Compound	Space group	Case	Functional	Surface energy [J/m²]
trigonal InGaP₂(112̄0) surface	P3m1, no. 156	8.0 Å thick layer	PBEsol	0.61